First-principles data

With rVV10, we obtain for SrMgAuGa (space group R3m) an average DOS within approximately ±0.2 eV of the Fermi level of 0.689 states/eV per atom.

Calculations on BAl3N2As2 (space group P3m1) with GGA-PBEsol yield a calculated VBM–CBM gap of 0.00 eV.